DFT results

* fcc strontium: HSEsol (remark: doubtful: the step to a band edge, which was taken from another method's bands, may not hold here) calculated electronic band gap 0.0 eV; vs measured: band gap = 0 eV (fcc, a metal, no gap)
* SrMg2Bi2 (P-3m1), on the lattice of BaMg2Bi2: HSE06@PBE calculated electronic band gap 0.8 eV
* hexagonal ordered Cd<sub>0.5</sub>Hg<sub>0.5</sub>S (P-6m2): HSE06@PBE calculated electronic band gap 1.0 eV
* platinum disulphide, free-standing 2D crystal, on the lattice of PtSe2: HSE06 calculated electronic band gap 2.1 eV
* antifluorite dilithium telluride (Fm-3m), -4.5% uniaxial strain along [001]: PBE calculated electronic band gap 2.2 eV
* rhombohedral BaHgF<sub>4</sub> (R-3m), at 2 GPa: PBE calculated electronic band gap 2.5 eV
* La<sub>2</sub>GeBr<sub>2</sub>, free-standing 2D crystal, +1.6% biaxial strain in its plane: HSE06@PBE calculated electronic band gap 0.9 eV
* tetragonal SrTi<sub>2</sub>GeO<sub>6</sub> (P4/mmm), at 2 GPa: HSEsol calculated electronic band gap 3.4 eV